Calculations on Tl₂BaCd₂O₄ [C2/m] with MACE-MPA-0+D3(BJ) (machine-learned potential) yield a shear modulus (Hill average) of 18.12 GPa, a Young's modulus (Hill average) of 45.55 GPa, a Poisson's ratio (Hill average) of 0.257, a longitudinal speed of sound in a polycrystal of 2.702 km/s, a transverse speed of sound in a polycrystal of 1.546 km/s and an elastic Debye temperature of 187.4 K. Calculations on Ta₂AgCu₅ [P4/mmm] with SevenNet-0 (machine-learned potential) yield a shear modulus (Hill average) of 49.36 GPa, a Young's modulus (Hill average) of 136.4 GPa, an elastic constant C11 of 268.7 GPa, an elastic constant C12 of 121.3 GPa, an elastic constant C13 of 179.2 GPa and an elastic constant C33 of 248.4 GPa.